Calculated properties

[r²SCAN+rVV10] MoO2Cl2 on amorphous HfO2 (6.7 F per nm²), adsorbed without dissociation, 0.84/nm² (remark: one small patch, and a learned potential made the glass; the surface is metastable, as it has a lower form; at best metastable, as a reacted form is lower in r2SCAN+rVV10): energy cost of deforming the surface to its adsorbed geometry = 0.53 eV, adsorbate strain energy (distortion/interaction analysis) = 0.38 eV, adsorbate-slab interaction energy, excluding deformation energies = -2.38 eV, E_ads,nl (nonlocal dispersion part of the adsorption energy) = -0.39 eV, change in vibrational zero-point energy (ZPE) due to adsorption = 0.04 eV, highest adsorbate harmonic frequency = 957 cm^-1
[r²SCAN+rVV10//rev-vdW-DF2] SiH2F2(ads) on Si-terminated TiSi2(111), C54 phase (remark: the same calculation in rev-vdW-DF2 missed its lab check on binding energies; some starts fell apart, so it may be short-lived): ΔG_ads (harmonic approximation, 200 °C, 10 Pa) = 0.69 eV, ΔG_ads (harmonic approximation, 300 °C, 10 Pa) = 0.93 eV, ΔG_ads (harmonic approximation, 400 °C, 10 Pa) = 1.16 eV
[PBE0-D3(BJ)/SMD//B3LYP-D4] wet chemical oxidation of the Si-Si bond of Si(SiH3)2(OH)-SiH3 (Si cluster model) with aqueous H2O2, explicit solvation by 2 extra waters, 1 molar etchant, oxidation in more than one elementary step (remark: this method missed its lab check): ΔG‡(25 °C, largest rise from reactants or any earlier minimum) = 95.8 kJ/mol, log₁₀(k_TST/s⁻¹) per bond (25 °C, [etchant] = 1 M) = -4.0
[transition-state theory on r²SCAN+rVV10] clean Mo(110) surface, reaction MoO2Cl2 → MoO2Cl* + Cl* at a full inhibitor layer of benzaldehyde (bound by benzaldehyde → C7H5O* + ½ H2; 2.0 per nm²), 1.54 nm² supercell, gas pressure 10 Pa (remark: not checked against measurements; the inhibitors move aside, over an unknown barrier; with estimated vibrations): log10(forward TOF / s⁻¹) at 400 °C, without the back reaction = 3.7
[r2SCAN] low-density a-InGaZnO4 (ρ = 5.53 g/cm³), Zn atom (bonded to 4 O; 3.52 Å from the defect) at an O vacancy (charge +2; the missing O was bonded to 3 In and 1 Zn; nearest metals In at 2.2 Å, In at 2.4 Å, In at 2.8 Å, In at 3.3 Å and Zn at 3.5 Å) (remark: not checked against measurements; a learned potential made the glass; includes a lasting rearrangement of the glass; without the cell's charged background, about 0.2 eV higher per unit of positive charge; with the core hole its sign may differ): Zn 1s binding energy shift without final-state effects, relative to the Zn average in the defect-free film = 0.04 eV, Zn 1s BE shift (initial state only, same atom, defective minus pristine) = 0.09 eV
[LC-ωPBE-D3(BJ)/SMD//B3LYP-D4] aqueous cleavage of the Si-O bond of SiF2-O in the ring SiF2O(SiH2O)2 (a cluster model of strained SiO2) by acid hydrolysis with H3O⁺, 3 additional explicit H₂O, etchant at 1 mol L⁻¹, associative reaction path (remark: this method missed its lab check; probably too high, as the hydronium must stay beside the bond): ΔGRC relative to isolated reactants (T = 25 °C) = 34.8 kJ/mol, relative Gibbs energy of intermediate 1 (adduct, 25 °C, separated reactants = 0) = 70.3 kJ/mol, free energy of the second transition state (2 hydrogen transfers) with respect to the isolated reactants at 25 °C = 75.4 kJ/mol, relative Gibbs energy of the adduct INT2 (25 °C, separated reactants as zero) = 65.6 kJ/mol, relative free energy of the product complex (PC) at 25 °C, with the sum of the isolated reactants set to zero = 33.6 kJ/mol
[r²SCAN+rVV10] H-passivated GaN(0001), reaction H* + H* → H2(g) (recombinative desorption) at two neighbouring top atoms (Ga-H and Ga-H), three out of four top-layer atoms carry H, 1.05 nm² simulation cell: zero-point vibrational energy correction to the barrier height = -0.08 eV, difference in zero-point energy between the separated products and the reactant state (products minus reactant) = -0.14 eV
[HISS] beta-silicon nitride, nitrogen–silicon divacancy, N site, CN = 3 (Si), d_avg = 1.73 Å, M = 2 μB (q = +1), 1 μB (q = 0) (remark: such values missed their lab check): FWHM at 0 K of the luminescence from electron capture by a centre of charge +1 = 0.64 eV
[PBE0-D3(BJ)//ωB97X-D3(BJ)] the reactant complex of the gas-phase ligand exchange MoOCl4 + AlH3 → MoH(O)Cl3 + AlH2Cl, singlet (remark: not checked against measurements): enthalpy at 298 K with respect to the infinitely separated reactants = -76.5 kJ/mol
[HSE06] a-InGaZnO (In:Ga:Zn = 2:3:1), O vacancy (charge +1; the missing O was bonded to 2 Ga and 1 Zn; nearest metals Ga at 1.8 Å, Zn at 2.0 Å, In at 2.5 Å, Ga at 3.0 Å and Zn at 3.2 Å) (remark: not checked against measurements; a learned potential made the glass; it may ionize in a larger cell): ΔE vs. the mean of the q+1 and q−1 charge states (state q never stable if ΔE > 0) = 0.57 eV
[HSE06] a regular O atom near the interface of amorphous Al2O3 on bixbyite In2O3(001), 3.1 Å into the amorphous Al2O3 from interface 2, total charge +1, reaction: O-H → H on another O, sought towards the channel's middle (remark: one path at one site in one model; may include a change elsewhere in the stack; not checked against measurements): Ea,fwd = 0.63 eV
[binary-encounter-Bethe (BEB) theory on Hartree-Fock orbitals with an ωB97M-V threshold] gaseous Hf(NEt2)3, name: tris(diethylamido)hafnium (remark: not checked against measurements; Hartree-Fock's electronic state may differ from DFT's): electron-impact ionisation rate coefficient for Maxwellian electrons at kT = 2 eV = 3.2e-15 m³/s, electron-impact ionisation rate coefficient for Maxwellian electrons at kT = 3 eV = 1.4e-14 m³/s, electron-impact ionisation rate coefficient for Maxwellian electrons at kT = 5 eV = 6.7e-14 m³/s, electron-impact ionisation rate coefficient for Maxwellian electrons at kT = 10 eV = 3.1e-13 m³/s
[ωB97M-V/SMD//B3LYP-D4 with no outer waters] [Cu(C3H4N2)(OH)(H2O)3]⁺(aq), square pyramidal, doublet, ligand bound by 1 ring N, protonated at ring N; ligand, in any protonation state: imidazole: highest occupied MO energy = -9.358 eV, lowest virtual orbital energy εL (possibly a diffuse state) = -0.244 eV, continuum solvation energy = -307.6 kJ/mol, molecular dipole moment referenced to the center of mass = 6.32 D
[r2SCAN] amorphous In-Ga-Zn oxide (In:Ga:Zn = 5:1:6), Zn atom (bonded to 4 O; 3.85 Å from the defect) at an O vacancy (charge 0; the missing O was bonded to 4 In; nearest metals In at 1.5 Å, In at 2.1 Å, In at 2.2 Å, In at 2.6 Å and Zn at 3.7 Å) (remark: not checked against measurements; a learned potential made the glass; with the core hole its sign may differ): Zn 1s binding energy shift without final-state effects, relative to the Zn average in the defect-free film = 0.06 eV, Zn 1s BE shift (initial state only, same atom, defective minus pristine) = -0.08 eV
[HSE06 ΔSCF on r²SCAN+rVV10 geometries] α-cristobalite SiO2(101) slab with single (Q3) silanols at a coverage of 4.9 nm⁻², Al atom (bonded to 3 Cl, and to O of the surface) of intact adsorbed Al2Cl6, at a coverage of 0.61/nm² (remark: its lab check passed, but had no case like this; partly dissociated, with a bond stretched by over 18%; its calibration, in a metal, may not carry over; at best metastable, as a reacted form is lower): BE(Al 2p3/2) relative to E_vac of the surface prior to adsorption (single-line experimental calibration) = 81.63 eV
[HSE06 ΔSCF on r²SCAN geometries] amorphous indium-gallium oxide (1:2 In:Ga), Ga atom (neighbours O at 1.85, 1.86 and 1.86 Å; H at 1.53 Å; nearest metal Ga at 2.94 Å; 1.53 Å from the defect) at interstitial H (charge -1; as H on metal; nearest metals Ga at 1.5 Å, Ga at 2.1 Å, In at 2.8 Å, Ga at 2.8 Å and In at 2.9 Å) (remark: not checked against measurements; a learned potential made the glass; usually not the lowest form at this charge; without the cell's charged background, about 0.2 eV higher per unit of positive charge): EB(Ga 2p) − ⟨EB(Ga 2p, defect-free film)⟩ = -0.43 eV
[r2SCAN] a-InGaZnO (In:Ga:Zn = 4:1:1), In atom (bonded to 5 O; 3.24 Å from the defect) at an O vacancy holding two H (charge 0; as two H on metals; the missing O was bonded to 2 In, 1 Ga and 1 Zn; nearest metals Ga at 2.0 Å, In at 2.4 Å, Zn at 2.4 Å, In at 2.5 Å and In at 3.2 Å) (remark: such values missed their lab check, which had only other elements; a learned potential made the glass): ¹¹⁵In C_Q = 304 MHz, asymmetry parameter of the nuclear quadrupole interaction = 0.84
[BEEF-vdW on rescaled rev-vdW-DF2 geometries] NiAl(110) slab with one S atom substituted at the Ni site 2.1 Å below its Al/Ni-terminated surface (remark: the same calculation in rev-vdW-DF2 missed its lab check on pure metals): substitutional defect formation energy E_f (μ_S from gas-phase H2S minus H2, μ_Ni from the ferromagnetic elemental solid) = 2.11 eV, energy of the impurity at this site relative to the same kind of site 4.2 Å deep (negative means more stable here) = -0.54 eV
[optB88-vdW//r²SCAN+rVV10] clean Ru(0001) surface, reaction [CHO2]* + Ru(tmm)(CO)3 → [CHO2]Ru(tmm)(CO)2* + CO (Ru(tmm)(CO)3 = tricarbonyl(trimethylenemethane)ruthenium) at a full inhibitor layer of HCOOH (bound by HCOOH → CHO2* + ½ H2; 7.6 per nm²), surface cell area 1.57 nm² (remark: not checked against measurements; an unconfirmed saddle): apparent barrier (transition state vs. separated reactants) = 1.58 eV, ETS − EIS, with the adsorbed state as initial state (IS) = 2.26 eV
[rev-vdW-DF2] RuO(OH)* → RuO2* + H* on Ru/Si-terminated RuSi(110) with the CsCl structure (remark: this method missed its lab check): Ea from the adsorbed reactant = 1.05 eV
[r²SCAN molecular dynamics] Br-modified Si(100) (6.8 Br atoms/nm² added to the clean p(2×2) buckled-dimer surface), recoil ejection of Br from the surface, one trajectory with 4.868 eV imparted along the outward normal to the topmost atom, Br, held to the surface by 1 Br-Si bond, 1.18 nm² surface cell at 0 K: m(Br) within the atomic spheres at t = 16.15 fs = 0.00 Bohr magnetons, m(Br) within the atomic spheres at t = 34.85 fs = 0.00 Bohr magnetons, m(Br) within the atomic spheres at t = 53.53 fs = 0.00 Bohr magnetons, m(Br) within the atomic spheres at t = 81.35 fs = 0.00 Bohr magnetons, m(Br) within the atomic spheres at t = 121.1 fs = 0.46 Bohr magnetons
[transition-state theory on ωB97M-V//r²SCAN+rVV10] Cl-covered Si(001)-2×1, reaction GeCl2(g) + Cl* → GeCl3* (insertion in a surface bond) at a surface Ge atom next to Ge, 2.36 nm² cell (remark: not checked against measurements): lg(r/s⁻¹) per free surface site, gas → TS, 1 Torr, 400 °C = -3.0, lg(r/s⁻¹) per free surface site, gas → TS, 1 Torr, 600 °C = -2.0, lg(r/s⁻¹) per free surface site, gas → TS, 1 Torr, 800 °C = -1.4, lg(r/s⁻¹) per free surface site, gas → TS, 1 Torr, 1000 °C = -0.9, common logarithm of the rate constant in s⁻¹ for the adsorbed reactant to cross the barrier at 400 °C = 5.5, common logarithm of the rate constant in s⁻¹ for the adsorbed reactant to cross the barrier at 600 °C = 6.9
[RPBE on rescaled r²SCAN geometries] copper (Cu) (Fm-3m, #225), substitutional Al-Ti pair (both on Cu sites), supercell with 108 lattice sites (remark: not checked against measurements; only an order of magnitude, with no vibrational entropy): log10 of the equilibrium association constant K = [XY]/([X][Y]) in dilute solution at 100 °C (pair and free-solute concentrations per host atom) = 1.8, log10 of the equilibrium association constant K = [XY]/([X][Y]) in dilute solution at 400 °C (pair and free-solute concentrations per host atom) = 1.7
[transition-state theory on r²SCAN+rVV10 (no better than guessing on published processes)] clean TiN(100) vs. a-SiO2 with 4.1 OH/nm², initial uptake of bis(ethylbenzene)molybdenum after the inhibitor ethanol (100 Pa; a layer with a one-molecule gap in each cell wherever it stays), gas-phase precursor at a pressure of 10 Pa (remark: this method missed its lab check on sticking probabilities; first steps on ideal surfaces, not a film's selectivity; one patch of a glass that a learned potential made; the limits are for a further step that takes 1 s or no time; the slab has a lower form; this approach missed its lab check on selectivity; uptake on SiO2 is rough; uptake on TiN(100) is rough): lower bound of log10 of the TiN(100)-to-SiO2 uptake-rate ratio at 150 °C = -19.4, lower bound of log10 of the TiN(100)-to-SiO2 uptake-rate ratio at 250 °C = -15.7, lower bound of log10 of the TiN(100)-to-SiO2 uptake-rate ratio at 350 °C = -13.2, log10(r_TiN(100)/r_SiO2) upper bound (150 °C) = -17.9, log10(r_TiN(100)/r_SiO2) upper bound (250 °C) = -11.9, log10(r_TiN(100)/r_SiO2) upper bound (350 °C) = -7.7
[LDA] Gd-substituted wurtzite GaN (8.33% cation-site substitution), 0 GPa, Ga44Gd4N48 quasirandom supercell, single configuration (remark: not checked against measurements): longitudinal acoustic velocity along c (open circuit) = 7.30 km s⁻¹
[LAK on r²SCAN geometries] amorphous gallium-zinc oxide (1:5 Ga:Zn), Zn atom (bonded to 4 O; 3.97 Å from the defect) at an O vacancy (charge 0; the missing O was bonded to 4 Zn; nearest metals Zn at 1.5 Å, Zn at 1.6 Å, Zn at 2.3 Å, Zn at 2.4 Å and Zn at 3.6 Å) (remark: such values missed their lab check; a learned potential made the glass): ⁶⁷Zn NMR quadrupolar coupling parameter C_Q = 19.5 MHz
[r2SCAN] a-InGaZnO (In:Ga:Zn = 3:1:2), O atom (bonded to 2 In and 2 Zn at 2.02 to 2.23 Å), no defects, quench #2 (remark: such values missed their lab check; a learned potential made the glass): C_Q (e²qQ/h) of ¹⁷O = 3.99 MHz, asymmetry parameter of the nuclear quadrupole interaction = 0.39
[HSE06-D3(BJ)//r²SCAN+rVV10] hydroxylated monoclinic ZrO2(-111), with 2.3 terminal OH, 2.3 bridging OH and 2.3 H2O per nm², reaction O-H* + SiMe3(NMe2) → O-SiMe3* + HNMe2 (first ligand exchange), cell area 1.33 nm² (remark: not checked against measurements): E_ads before reaction (negative = bound) = -0.93 eV, energy of reaction ΔEr (reactants and products both separated) = -0.81 eV, energy of reaction ΔEr at the most favourable site studied (reactants and products both separated) = -1.04 eV, energy change on going from infinitely separated reactants to surface-bound products, before any desorb = -1.44 eV, volatile by-product desorption energy = 0.63 eV
[r²SCAN on r²SCAN+rVV10 geometries] bare TiN(100) surface, surface Ti atom (bonded to 5 N, and to O of the adsorbate; 0.1 Å below the adsorbate-free surface's top heavy atom; one of 4 alike) beside intact adsorbed Mo(CO)6, at a coverage of 0.86/nm²: Bader effective charge of titanium in the ground state = 1.88 e, Bader atomic charge q(Ti) in the core-hole final state, hole charge counted = 1.50 e, highest minus lowest initial-state Ti 2p3/2 core-level shift (CLS) among like atoms = 0.08 eV
[DD-PBE0] V_O in a-In-Zn-O (In:Zn = 1:1), 162-atom model no. 2 (remark: a learned potential made the glass; not checked against measurements): activation energy for long-range migration out of the deepest trap site, charge +2 = 1.33 eV
[vdW-DF2] AlEt3 adsorbed on bare Co(0001), adsorbed without dissociation, 1.19/nm² (remark: partly dissociated, with a bond stretched by over 18%; at best metastable, as a reacted form is lower in r2SCAN+rVV10): shortest interfacial Al-Co bond, adsorbate Al to substrate Co = 2.60 Å
[harmonic transition-state theory on rev-vdW-DF2] reaction Ir(acac)3* → Ir(acac)2* + acac* on Ir(111) precovered with 1.2 acac per nm², 1.61 nm² cell, acac: acetylacetonate (remark: this method missed its lab check on clean surfaces' barriers; the barrier may be far too high, as the path may not begin at the reactant's lowest pose; any barrier to entering the layer is left out; DFT didn't follow the whole path; may be too fast, as any rise to the separated fragments isn't counted): decadic logarithm of the reactive sticking coefficient at 300 °C in the absence of blocking by the layer = -6.1